{"formula": "V3Mo3Sn2", "sg": "#155", "case": "neutral molybdenum-on-tin antisite defect, 32 atoms/cell", "xc": "r2SCAN meta-GGA", "DOS near E_F (about ±0.4 eV) [states/eV per atom]": 0.590}
{"formula": "Nb2GaC", "sg": "#160", "case": "neutral carbon vacancy, 28 atoms/cell", "xc": "r2SCAN meta-GGA", "DOS near E_F (about ±0.4 eV) [states/eV per atom]": 0.417}
{"formula": "Ca2Pd3AgSb4", "sg": "#115", "case": "neutral antimony vacancy (site 1 of 3), 30 atoms/cell", "xc": "r2SCAN meta-GGA", "DOS near E_F (about ±0.4 eV) [states/eV per atom]": 0.411}
{"formula": "Nb14B13S", "sg": "#5", "xc": "DFT (PBEsol)", "DOS near E_F (about ±0.4 eV) [states/eV per atom]": 0.317}
{"formula": "FeB4", "sg": "#58", "xc": "GAM", "DOS near E_F (about ±0.4 eV) [states/eV per atom]": 0.366}
{"formula": "Fe7PtNi6", "sg": "#123", "xc": "SCAN+rVV10", "DOS near E_F (about ±0.4 eV) [states/eV per atom]": 0.622, "electron spin polarization in an energy window around E_F [%]": -53.42, "max. atomic spin moment m_s [μB]": 2.937}
{"formula": "LaNiAuSn2", "sg": "#67", "xc": "r²SCAN+SOC", "DOS near E_F (about ±0.4 eV) [states/eV per atom]": 0.399}
{"formula": "NiAl", "sg": "P3m1", "case": "Fe substituting for Ni (site 2 of 3), 8.33% Fe", "xc": "DFT (PBEsol)", "DOS near E_F (about ±0.4 eV) [states/eV per atom]": 0.639, "electron spin polarization in an energy window around E_F [%]": -21.06, "total spin moment per cell [μB]": 3.394, "max. atomic spin moment m_s [μB]": 2.487}